Calculated properties

- ordered ScAl₀.₅Ga₀.₅O₃ (R3, rhombohedral): MACE-MPA-0 (machine-learned potential) modulus of rigidity (Hill average) 86.39 GPa, VRH Young's modulus 224.0 GPa, largest normal-mode wavenumber at the simulation cell's Brillouin-zone center 643.6 cm⁻¹, E_mix (ref. ScAlO₃ and ScGaO₃, both R32) -2.612 meV per atom, Poisson's ratio νH in the Hill approximation 0.296, longitudinal sound speed in the polycrystalline material 8.228 km/s
- ordered Mg₀.₂₅Zn₀.₇₅S₀.₇₅Te₀.₂₅ (Amm2, orthorhombic): MACE-MPA-0 (machine-learned potential) modulus of rigidity (Hill average) 20.99 GPa, VRH Young's modulus 56.02 GPa, largest normal-mode wavenumber at the simulation cell's Brillouin-zone center 294.0 cm⁻¹, E_mix (ref. Zn₄S₃Te and Mg₄S₃Te, both Amm2) -29.38 meV per atom, Poisson's ratio νH in the Hill approximation 0.334, longitudinal sound speed in the polycrystalline material 4.599 km/s
- ordered AlSb₀.₅As₀.₅ (P4̄m2, tetragonal): PBE+D3(BJ) modulus of rigidity (Hill average) 33.46 GPa, VRH Young's modulus 84.75 GPa, E_mix (ref. AlAs and AlSb, both F4̄3m) 32.94 meV per atom, Poisson's ratio νH in the Hill approximation 0.267, longitudinal sound speed in the polycrystalline material 5.143 km/s, isotropic aggregate VS 2.901 km/s
- Si3Ge (P-4m2): PET-OMat-S (machine-learned potential) modulus of rigidity (Hill average) 57.56 GPa, VRH Young's modulus 139.3 GPa, enthalpy of mixing ΔH_mix with respect to pure Fd3̄m silicon and Fd3̄m germanium 15.12 meV per atom, Poisson's ratio νH in the Hill approximation 0.210, longitudinal sound speed in the polycrystalline material 7.130 km/s, isotropic aggregate VS 4.321 km/s
- Be2SiGeAs4 (I-4): r²SCAN modulus of rigidity (Hill average) 60.64 GPa, VRH Young's modulus 145.7 GPa, largest normal-mode wavenumber at the simulation cell's Brillouin-zone center 552.9 cm⁻¹, E_mix (ref. BeGeAs₂ and BeSiAs₂, both I4̄2d) 0.398 meV per atom, Poisson's ratio νH in the Hill approximation 0.201, longitudinal sound speed in the polycrystalline material 6.020 km/s
- O₁₂Si₃TiZr₂ (P2, monoclinic): MACE-MPA-0 (machine-learned potential) modulus of rigidity (Hill average) 19.97 GPa, VRH Young's modulus 53.46 GPa, largest normal-mode wavenumber at the simulation cell's Brillouin-zone center 982.4 cm⁻¹, E_mix (ref. TiSiO₄ and ZrSiO₄, both P2) -13.32 meV per atom, Poisson's ratio νH in the Hill approximation 0.339, longitudinal sound speed in the polycrystalline material 5.338 km/s
- ordered Sn₀.₅Si₀.₅C (P6₃mc, hexagonal): GGA-PBE modulus of rigidity (Hill average) 115.6 GPa, VRH Young's modulus 278.7 GPa, C11 319.2 GPa, C12 86.57 GPa
- ordered Cs₁.₅K₄.₅InAs₃ (Pm, monoclinic): PET-OMat-S (machine-learned potential) modulus of rigidity (Hill average) 5.30 GPa, VRH Young's modulus 13.91 GPa, largest normal-mode wavenumber at the simulation cell's Brillouin-zone center 201.2 cm⁻¹, E_mix (ref. Cs₆InAs₃ and K₆InAs₃, both P21/m) 11.26 meV per atom, Poisson's ratio νH in the Hill approximation 0.312, longitudinal sound speed in the polycrystalline material 2.446 km/s